Calculated properties

PBEsol predicts that a (001)-oriented HfTiSi4 surface (P2/c) (thickness t = 6.3 Å) has an E_vac − E_F of 4.29 eV. PBEsol predicts that the (001) surface of orthorhombic NiGe (Pnma) (8.8 Å film) has an E_vac − E_F of 4.57 eV. PBE gives a (001) film of TaC (about 11 Å thick, with Nb for the outermost Ta) an E_vac − E_F of 3.47 eV. PBE+D3(BJ) gives a sheet of ZrSnS2Se2 (Pm) (1 layer) (remark: doubtful) an E_vac − E_F of 5.87 eV. PBE+D3(BJ) gives a sheet of InSbTe3 (R3m) (2 layers) (remark: doubtful) an E_vac − E_F of 5.09 eV. RPBE predicts that a (110)-oriented slab of NiAl (nickel monoaluminide) (around 10 Å in thickness) has an E_vac − E_F of 4.49 eV. PBEsol gives an In_Ge center (next to 2 S and 1 Se) in a sheet of Ge2SSe (1/16 substitution) (remark: doubtful) an E_vac − E_F of 4.39 eV. PBE gives a (100)-oriented tetragonal BaNi2As2 surface (thickness t = 4.2 Å) an E_vac − E_F of 4.42 eV. PBEsol predicts that a (100)-oriented CoNiSi2 surface (Pmn21) (thickness t = 7.8 Å) has an E_vac − E_F of 4.71 eV. PBEsol predicts that a (110)-oriented OsRhAl2 surface (Fm-3m) (thickness t = 4.2 Å) has an E_vac − E_F of 4.91 eV. rev-vdW-DF2 predicts that an isolated sheet of Ge2Sb4Se3Te5 (Cm) (thickness of 2 layers) (remark: doubtful) has an E_vac − E_F of 5.92 eV. WC gives the (0001) surface of Pt2Rh (P-3m1) (13.6 Å film) an E_vac − E_F of 5.62 eV. LDA gives a (100)-oriented slab of MgSn (≈11-Å-thick layer with the outermost Mg substituted by Ag, indices in the ordered crystal's lattice basis) an E_vac − E_F of 4.57 eV. PW91 predicts that a (001) slab of austenite (iron) (thickness t = 3.5 Å) (remark: not the ground state) has an E_vac − E_F of 4.70 eV. In the lab, Fe (γ, Fm-3m) shows a work function of 4.68 eV (flagged relatively uncertain, photoemission). LDA gives a (001)-oriented Co2Al5 surface (C2/m) (thickness t = 11.9 Å) an E_vac − E_F of 4.08 eV. vdW-DF-cx predicts that a (10-10)-oriented ZrTa2C3 surface (P-3m1) (thickness t = 8.3 Å) has an E_vac − E_F of 4.14 eV.